Q: What does BLYP give for Au2CaGa2La [C2/m]?
A: The DOS within ~0.4 eV of EF is 0.644 states/eV per atom.